Simulation summary

Q: What does r²SCAN give for hexagonal Ti4AlGeN2 (space group P-6m2)?
A: The elastic constant (C11) is 314 GPa, the elastic constant (C12) is 86.9 GPa, the elastic constant (C13) is 113 GPa, the elastic constant (C33) is 320 GPa and the elastic constant (C44) is 136 GPa.

Task: estimate the r²SCAN result for tetragonal Ni9Al2Sn (space group P4/mmm).
Answer: electrons per atom (filled shells, Ni 3d) 8.9, band centre from the Fermi level (filled shells, Ni 3d) -1.99 eV, electrons per atom (filled shells, Al 3p) 2.4, band centre from the Fermi level (filled shells, Al 3p) -4.32 eV, electrons per atom (filled shells, Sn 5s) 1.5 and band centre from the Fermi level (filled shells, Sn 5s) -8.55 eV